OH-terminated m-ZrO$_2$(001) (7.5 bridging OH nm⁻²), surface Zr atom (bonded to 6 O, and to O of the adsorbate; 1.0 Å below the adsorbate-free surface's top heavy atom) beside the adsorbed product of the step O-H* + AlMe2(OiPr) → O-AlMe(OiPr)* + CH4, coverage = 0.93/nm2
functional: r2SCAN+rVV10
remark: the product may have lower forms
minimum Zr–O bond length: 2.01 Å
maximum Zr–O bond length: 2.37 Å
Zr(surface)-O(adsorbate) bond distance: 2.22 Å